First-principles data

Calculations on AcSCl (F-43m) with r2SCAN's harmonic phonons, and in part a learned potential's expansion of a structure that it relaxed and DFT didn't yield a zero-point shift of the gap, with r2SCAN's phonons of -244 meV, a shift of the gap at 300 K from the static crystal's, with r2SCAN's phonons of -488 meV and a change of the gap with temperature near 300 K, with r2SCAN's phonons of -1.162 meV/K.
Calculations on LiAgCuMg4In2AlS10 (P1) with r2SCAN's harmonic phonons, and in part a learned potential's expansion of a structure that it relaxed and DFT didn't yield a zero-point shift of the gap, with r2SCAN's phonons of -230 meV, a shift of the gap at 300 K from the static crystal's, with r2SCAN's phonons of -382 meV and a change of the gap with temperature near 300 K, with r2SCAN's phonons of -0.785 meV/K.
With r2SCAN's harmonic phonons, and in part a learned potential's expansion of a structure that it relaxed and DFT didn't, we obtain for Sr2AlNbO6 (Fm-3m) a zero-point shift of the gap, with r2SCAN's phonons of -517 meV, a shift of the gap at 300 K from the static crystal's, with r2SCAN's phonons of -575 meV and a change of the gap with temperature near 300 K, with r2SCAN's phonons of -0.427 meV/K.
Calculations on LuCuO2 (R-3m) with r2SCAN's harmonic phonons, and in part a learned potential's expansion of a structure that it relaxed and DFT didn't yield a zero-point shift of the gap, with r2SCAN's phonons of -369 meV, a shift of the gap at 300 K from the static crystal's, with r2SCAN's phonons of -542 meV and a change of the gap with temperature near 300 K, with r2SCAN's phonons of -0.856 meV/K.